cubic O3Y2, C at the Y position, 24d site, 6-fold O coordination, mean distance 2.28 Å / DD-RSH-CAM (remark: a charge may not be stable; the carriers may be the host's own; the host's gap may be too wide; this method missed its lab check) / trap level Et − Ev (2−/3−): 6.55 eV / trap depth Ec − Et (2−/3−): 0.53 eV